{"formula": "MoW2Ta2", "sg": "R-3m, #166", "case": "vanadium dopant on a tungsten site, substituted fraction x = 1/14", "xc": "HSE", "substitutional energy [eV]": 0.25}
{"formula": "Ga6Pt4La", "sg": "P-6m2, #187", "case": "palladium dopant on a platinum site (8-fold site), substituted fraction x = 1/12", "xc": "MACE-MPA-0 (machine-learned potential)", "substitutional energy [eV]": 0.34}
{"formula": "AlCo2Si2", "sg": "P-3m1, #164", "case": "germanium dopant on a silicon site, substituted fraction x = 1/18", "xc": "BEEF-vdW", "substitutional energy [eV]": 0.72}
{"formula": "baddeleyite-type TaNO", "case": "antimony dopant on a nitrogen site, substituted fraction x = 1/16", "xc": "rev-vdW-DF2", "remark": "doubtful: it includes the strain energy of another functional's geometry", "substitutional energy [eV]": 9.96}
{"formula": "CuAg2", "sg": "P4/nmm, #129", "case": "palladium dopant on a silver site (13-fold site), substituted fraction x = 1/16", "xc": "r²SCAN", "substitutional energy [eV]": -0.48}
{"formula": "Pt2B", "sg": "P6_3/mmc, #194", "case": "silver dopant on a platinum site, substituted fraction x = 1/16", "xc": "LDA", "remark": "doubtful: it includes the strain energy of another functional's geometry", "substitutional energy [eV]": 0.67}
{"formula": "Ag2Au", "sg": "I4/mmm, #139", "case": "palladium dopant on a silver site, substituted fraction x = 1/18", "xc": "LDA", "remark": "doubtful: it includes the strain energy of another functional's geometry", "substitutional energy [eV]": -0.33}
{"formula": "SrZrPI", "sg": "R3m", "case": "Ca substituting for Sr, 1 in 7", "xc": "GGA-PBEsol", "substitutional energy [eV]": -0.04}
{"formula": "Al2Co3Mo3", "sg": "R32, #155", "case": "zinc dopant on an aluminum site, substituted fraction x = 1/8", "xc": "r2SCAN+SOC", "remark": "doubtful: it includes the strain energy of another functional's geometry", "substitutional energy [eV]": 0.78}
{"formula": "Zn4PdCa2Si3", "sg": "P-4m2, #115", "case": "silver dopant on a zinc site (site 1 of 3), substituted fraction x = 1/12", "xc": "GGA-PBEsol", "remark": "doubtful: it relaxed to a cell whose proportions differ from the given one's by over 8%", "substitutional energy [eV]": 0.13}
{"formula": "NbFeBa2O6", "sg": "Fm-3m, #225", "case": "sulfur dopant on an oxygen site, substituted fraction x = 1/24", "xc": "N12", "remark": "not the ground state; doubtful: it includes the strain energy of another functional's geometry", "substitutional energy [eV]": 3.34}
{"formula": "NiAs-type CuSn", "case": "iron dopant on a copper site, substituted fraction x = 1/16", "xc": "GGA-PBEsol", "substitutional energy [eV]": 0.50}
{"formula": "Heusler FeCo2Si", "case": "rhodium dopant on a cobalt site, substituted fraction x = 1/16", "xc": "SevenNet-0 (machine-learned potential)", "substitutional energy [eV]": -0.17}
{"formula": "PdHf2Sb3", "sg": "P-4m2, #115", "case": "platinum dopant on a palladium site, substituted fraction x = 1/4", "xc": "PET-OMat-S (machine-learned potential)", "substitutional energy [eV]": -0.28}
{"formula": "Al3Ga4N7", "sg": "Cm, #8", "case": "indium dopant on a gallium site (site 4 of 4), substituted fraction x = 1/8", "xc": "optB88-vdW", "remark": "doubtful: it includes the strain energy of another functional's geometry", "substitutional energy [eV]": 1.59}
{"formula": "hexagonal GaTe", "sg": "P63/mmc", "case": "Bi substituting for Ga, 1 in 16", "xc": "SG4", "remark": "doubtful: it includes the strain energy of another functional's geometry", "substitutional energy [eV]": 1.38}
{"formula": "CdI2", "sg": "P-3m1, #164", "case": "zinc dopant on a cadmium site (site 3 of 3), substituted fraction x = 1/12", "xc": "SevenNet-l3i5+D3(BJ) (machine-learned potential)", "substitutional energy [eV]": 0.33}
{"formula": "Ga3AgAs2Se2", "sg": "P-4m2, #115", "case": "indium dopant on a gallium site (next to 2 As and 2 Se), substituted fraction x = 1/12", "xc": "SCAN+rVV10", "remark": "doubtful: it includes the strain energy of another functional's geometry", "substitutional energy [eV]": 0.14}
{"formula": "cubic NbBaO3", "case": "nitrogen dopant on an oxygen site, substituted fraction x = 1/24", "xc": "MACE-MPA-0 (machine-learned potential)", "substitutional energy [eV]": 2.75}
{"formula": "Cd2Hg2Se3Te", "sg": "P3m1", "case": "P substituting for Se (next to 1 Cd and 3 Hg), 1 in 12", "xc": "PET-OMat-S (machine-learned potential)", "substitutional energy [eV]": 1.12}
{"formula": "Cu3TiS4", "sg": "P-43m, #215", "case": "selenium dopant on a sulfur site, substituted fraction x = 1/16", "xc": "HSE", "substitutional energy [eV]": 0.12}
{"formula": "Ga6Ti", "sg": "P6_3/mmc, #194", "case": "magnesium dopant on a titanium site, substituted fraction x = 1/6", "xc": "MACE-MPA-0 (machine-learned potential)", "substitutional energy [eV]": 2.48}
{"formula": "Pt2SrB", "sg": "P3_212, #153", "case": "gallium dopant on a boron site, substituted fraction x = 1/9", "xc": "r2SCAN+SOC", "remark": "doubtful: it includes the strain energy of another functional's geometry", "substitutional energy [eV]": -0.34}
{"formula": "ordered In0.5Al1.5BP3", "sg": "P1, #1", "case": "tin dopant on an indium site, substituted fraction x = 1/4", "xc": "SCAN+rVV10", "remark": "doubtful: it includes the strain energy of another functional's geometry", "substitutional energy [eV]": 1.27}
{"formula": "Cu3Ni13", "sg": "Amm2, #38", "case": "cobalt dopant on a nickel site (site 2 of 7), substituted fraction x = 1/26", "xc": "GGA-PBEsol", "substitutional energy [eV]": 0.04}
{"formula": "B2 AlRu", "sg": "Pm-3m, #221", "case": "indium dopant on a ruthenium site, substituted fraction x = 1/16", "xc": "GGA-PBEsol", "substitutional energy [eV]": 1.02}
{"formula": "Rb2LaOsO6", "sg": "Fm-3m", "case": "Zr substituting for La, 1 in 4", "xc": "r²SCAN", "substitutional energy [eV]": 0.16}
{"formula": "Pb3O4", "sg": "Pbam, #55", "case": "sodium dopant on a lead site (site 1 of 2), substituted fraction x = 1/12", "xc": "MACE-MPA-0 (machine-learned potential)", "remark": "doubtful: it relaxed to a cell whose proportions differ from the given one's by over 8%", "substitutional energy [eV]": 1.66}
{"formula": "Zr2Ni2P3", "sg": "P-1", "case": "Pt substituting for Ni (site 1 of 2), 1 in 8", "xc": "r2SCAN+rVV10", "substitutional energy [eV]": 0.45}
{"formula": "Sr3SiO5", "sg": "P4/ncc, #130", "case": "silver dopant on a strontium site (6-fold site), substituted fraction x = 1/12", "xc": "MACE-MPA-0+D3(BJ) (machine-learned potential)", "substitutional energy [eV]": 5.66}
{"formula": "Ag2CaO4", "sg": "I4_1/a, #88", "case": "copper dopant on a silver site, substituted fraction x = 1/8", "xc": "r²SCAN", "substitutional energy [eV]": -1.27}
{"formula": "V2Si2O7", "sg": "C2/m", "case": "Ga substituting for Si, 1 in 6", "xc": "HSE", "substitutional energy [eV]": 3.96}